DFT results

formula	space group	system	theory	remark	ΔEb for electron capture, q = 0 (classical, from potential energy curves along the configuration coordinate) [eV]	activation barrier for capture of an electron at charge 0, Marcus model [eV]
hafnium oxide (HfO2)	Pca2_1, No. 29	Si_Hf center, net magnetization 0 μB (q = 0), 1 μB (q = -1), metastable geometry for q = 0	HISS	the carrier changes its orbital on the way; from an extrapolated curve; such barriers missed their lab check, and real ones can be far lower	0.13	0.08